- Al2Nb2Ti3(0001) [R-3m, rhombohedral], 20.0 Å thick film: GAM electronic density of states near the Fermi level (within about 0.2 eV) 1.205 states/eV per atom
- In2O5Zn2(11-20) [R3m, rhombohedral], 3.4 Å thick film: DFT (PBEsol) E_vac − E_VBM 5.8 eV